* Mg₆Zr₃Sc₅ [No. 38], ordering with Amm2 symmetry, 25% of pairs unlike: PBEsol enthalpy of formation -0.04 eV/atom
* Ag5Au3 [P4/mmm]: EAM (force field) lowest optical-branch frequency at the BZ center (negative for an imaginary mode) 35.66 cm⁻¹
* Ta₂MoCo₆Al₃ [No. 123]: EAM (force field) (remark: doubtful: it relaxed to a cell whose proportions differ from the given one's by over 8%) lowest optical-branch frequency at the BZ center (negative for an imaginary mode) 39.92 cm⁻¹
* NbIrSi [F-43m]: RPA@r²SCAN enthalpy of formation -0.70 eV/atom
* CdZn7S5Se3 [P3m1]: Stillinger-Weber (force field) G_VRH 34.50 GPa, Hill-averaged Young's modulus 90.48 GPa, elastic tensor component C11 121.8 GPa, elastic tensor component C12 56.32 GPa, elastic tensor component C13 55.30 GPa, elastic tensor component C33 143.4 GPa
* NbAg₄ [No. 12], using the VAg₄ cell parameters: HSE06 calculated band gap 0.00 eV
* BeCu2GeS4 [C2]: HSE06 cell volume per atom 17.3 Å³/atom
* HfCrN [No. 129]: r2SCAN (remark: doubtful) Debye temperature Θ_D from the average sound velocity 493.9 K
* CuNiCo₂O₄ [No. 10]: r2SCAN cell volume per atom 9.6 Å³/atom
* Sr₂Ca₂Sb₂S [No. 139], +4.5% shear deformation between [001] and [110]: PET-OMAD-S (machine-learned potential) energy relative to the unstrained structure 3.916 meV atom⁻¹, shear stress τ 0.858 GPa
* Al₄NP₂As [No. 156]: PBE0 calculated band gap 1.24 eV
* InYO₂ [No. 66]: r2SCAN density 6.611 g cm⁻³, mean nearest-neighbour (NN) spacing 2.497 angstrom, lattice parameter a 2.968 angstrom, b-axis lattice constant 13.46 angstrom, lattice constant c 5.930 angstrom, average nearest-neighbor distance at the 7-coordinate O site 2.508 angstrom
* HfTi₂N [No. 36]: PBEsol DOS within ~0.2 eV of E_F 0.706 states/eV per atom
* TiSOCl₆ [No. 2], external pressure of 3 GPa: rev-vdW-DF2 directionally averaged hole effective mass (harmonic mean) 2.372 mₑ
* Mg2Hg3Zn2S7 [R3m]: SevenNet-0 (machine-learned potential) G_VRH 17.34 GPa, Hill-averaged Young's modulus 46.93 GPa, elastic tensor component C11 80.27 GPa, elastic tensor component C12 40.96 GPa, elastic tensor component C13 36.34 GPa, elastic tensor component C33 92.63 GPa
* ordered Sb₃Te₀.₅Se₁.₅ [No. 6], +2.4% biaxial strain parallel to (100): CHGNet 0.3.0 (machine-learned potential) cell volume per atom 31.2 Å³/atom